{"formula": "lone vanadium atom on a free-standing one-layer 1H-MoS₂ membrane with a small pore of two neighbouring missing S columns", "xc": "r2SCAN+rVV10", "remark": "not checked against measurements; assumes that the spin changes freely; leaving the opening costs more", "barrier to pass through the sheet from its deepest site [eV]": 1.67}
{"formula": "one W atom on free-standing monolayer 1T-TiS2 with two S vacancies, one in each face and as close as they can be", "xc": "RPBE on r2SCAN+rVV10 geometries", "remark": "not checked against measurements; the empty opening is metastable; assumes that the spin changes freely; a lower state that displaces an atom of the sheet isn't counted", "barrier to pass through the sheet from its deepest site [eV]": 1.91}
{"formula": "Sc single atom on pristine GaS monolayer, free-standing", "xc": "r2SCAN+rVV10", "remark": "not checked against measurements; the highest hop lies on one face, not in the crossing; a lower state that displaces an atom of the sheet isn't counted", "barrier to pass through the sheet from its deepest site [eV]": 1.46}
{"formula": "one In atom on free-standing monolayer 1H-TaS2 with one Ta vacancy", "xc": "RPBE on rev-vdW-DF2 geometries", "remark": "not checked against measurements; the highest hop lies on one face, not in the crossing", "barrier to pass through the sheet from its deepest site [eV]": 1.68}
{"formula": "V (single atom) / free-standing pristine 1L 1H-WSe₂", "xc": "r2SCAN+rVV10", "remark": "not checked against measurements; the top is a crossing of two electronic states; assumes that the spin changes freely; a lower state that displaces an atom of the sheet isn't counted", "barrier to pass through the sheet from its deepest site [eV]": 1.46}
{"formula": "one Sn atom on free-standing monolayer 1H-WSe2 with one W vacancy", "xc": "HSE06+rVV10 on r2SCAN+rVV10 geometries", "remark": "not checked against measurements; assumes that the spin changes freely; leaving the opening costs more", "barrier to pass through the sheet from its deepest site [eV]": 2.39}
{"formula": "one W atom on substrate-free monolayer 1H-WSe₂ with an isolated O_Se point defect in the top Se sublayer", "xc": "r2SCAN+rVV10", "remark": "not checked against measurements; the top is a crossing of two electronic states; assumes that the spin changes freely; a lower state that displaces an atom of the sheet isn't counted", "barrier to pass through the sheet from its deepest site [eV]": 2.47}
{"formula": "one tin atom on an unsupported, defect-free monolayer of 1T-PtSe₂", "xc": "HSE06+rVV10 on r2SCAN+rVV10 geometries", "remark": "not checked against measurements", "barrier to pass through the sheet from its deepest site [eV]": 2.35}
{"formula": "1T-TiS₂ monolayer, free-standing, with adjacent upper-face and lower-face S vacancies at minimum separation and one Ta atom", "xc": "RPBE on r2SCAN+rVV10 geometries", "remark": "not checked against measurements; the empty opening is metastable; assumes that the spin changes freely; a lower state that displaces an atom of the sheet isn't counted", "barrier to pass through the sheet from its deepest site [eV]": 2.00}
{"formula": "V (single atom) / free-standing pristine 1L 1H-MoSe₂", "xc": "RPBE on r2SCAN+rVV10 geometries", "remark": "not checked against measurements; the top is a crossing of two electronic states; assumes that the spin changes freely", "barrier to pass through the sheet from its deepest site [eV]": 1.25}
{"formula": "one Ti atom on free-standing monolayer 1H-MoSe2 with O in place of one Se of the upper face", "xc": "rev-vdW-DF2 on r2SCAN+rVV10 geometries", "remark": "not checked against measurements; assumes that the spin changes freely", "barrier to pass through the sheet from its deepest site [eV]": 1.58}
{"formula": "one Mg atom on a suspended graphene membrane with two adjacent carbon atoms missing", "xc": "r2SCAN+rVV10", "remark": "not checked against measurements; leaving the opening costs more", "barrier to pass through the sheet from its deepest site [eV]": 0.91}
{"formula": "Sr single atom on pristine GaS monolayer, free-standing", "xc": "RPBE on r2SCAN+rVV10 geometries", "remark": "not checked against measurements", "barrier to pass through the sheet from its deepest site [eV]": 3.72}
{"formula": "one V atom on a substrate-free InSe single layer with an isolated Se vacancy in the uppermost Se plane", "xc": "RPBE on r2SCAN+rVV10 geometries", "remark": "not checked against measurements; leaving the opening costs more", "barrier to pass through the sheet from its deepest site [eV]": 1.59}
{"formula": "single Ti atom on bicrystalline freestanding monolayer h-BN, 21.8° tilt boundary, 5-7 ring structure with N-N bonds", "xc": "RPBE on r2SCAN+rVV10 geometries", "remark": "not checked against measurements; a lower path may be missing; the highest hop lies on one face, not in the crossing", "barrier to pass through the sheet from its deepest site [eV]": 3.80}
{"formula": "one Ir atom on substrate-free monolayer 1H-TaS₂ with an isolated O_S point defect in the top S sublayer", "xc": "rev-vdW-DF2", "remark": "not checked against measurements", "barrier to pass through the sheet from its deepest site [eV]": 3.25}